crystal & symmetry & system & theory & C–H–C bond angle [deg] \\
\hline
cubic C & #227 & H_i, charge +1, C1 but nearly C2 symmetry, atom: the defect's H, with 2 C as neighbours & r2SCAN & 131 \\